First-principles data

We ran r2SCAN+rVV10 on the etch step F(g) → F (on the site's own Si), with the surface's Si-Si (the named bond) parted (the first reaction of F• near the Si-Si back bond of (*Si)2SiCl2; once the site has reacted with 1 Cl2) on Si(100)-(2×1), with one Cl on each dimer atom (1.18 nm² cell) (remark: includes the strain of a crowded layer; its electronic state is in doubt) and found that its product-state length of the new Si-F bond is 1.60 Å.